Calculated properties

r2SCANh run on TiBe16Si15As32 (I-4) finished: calculated band gap with spin-orbit coupling = 1.51 eV, density = 4.12 g/cm³, energy above competing phases = 23 meV/atom
a calculation of effective masses (r2SCAN on HSE06's structure, without spin-orbit coupling) run on Ca2InAsN4 (Pmn21) finished: density-of-states mass of the electrons = 0.25 mₑ, density-of-states mass of the holes = 6.10 mₑ, mean hole mass = 3.86 mₑ, electrons' least distance to the next band, among the states near their edge = 1.63 eV, electron mass in the lightest direction = 0.16 mₑ, electron mass in the heaviest direction = 0.33 mₑ
r2SCAN+rVV10 run on InSbSe (Pm) finished: calculated band gap = 1.04 eV
r2SCAN run on PrRh2Zn4 (P42/mnm) finished: shear modulus = 26 GPa, Young's modulus = 73 GPa
r2SCAN run on zircon-type gadolinium orthovanadate finished: magnetic moment = 0.00 μB per atom
r2SCAN run on MgNi4O6 (Cmcm) finished: magnetic moment = 0.00 μB per atom
r2SCAN run on LiTaO2 (P63/mmc) finished: electronic permittivity by r2SCAN = 7.33
r2SCAN+U run on ScVO3 (Pnma), (121) surface finished: adsorption energy of CO on a metal or metalloid ion = -0.83 eV
a hydrogen-like model (on r2SCAN's band mass) run on CuIn2AsS2 (I-4m2), lithium at an interstitial site (Li_i) (remark: a hydrogen-like estimate) finished: defect's donor level, below the conduction-band bottom = 0.01 eV, defect's deepest level, from the nearer band edge = 0.01 eV
r2SCAN+rVV10 run on ordered Mg0.5Cd0.5S (I-42d) finished: magnetic moment = 0.00 μB per atom
r2SCAN+rVV10 run on In3Te2 (R-3m), (01-12) slab finished: surface energy = 0.44 J/m²
r2SCAN run on Sr3Bi2Se6 (R-3m) finished: calculated band gap = 1.12 eV
r2SCAN run on Ba4CaCrSi8B4O28 (Fmm2), (010) slab (remark: perhaps lowered by a distortion) finished: surface energy = 1.19 J/m²
r2SCAN run on Mg8PdPt2 (Immm) finished: volume = 18.1 Å³ per atom
r2SCAN+rVV10 run on CsCuPdS5 (P21/m) finished: magnetic moment = 0.00 μB per atom
r2SCAN run on Mn5Si3-type Zr5Si3, anion: Si finished: energy of hydrolysis to SiH4 = -1.77 eV per H₂O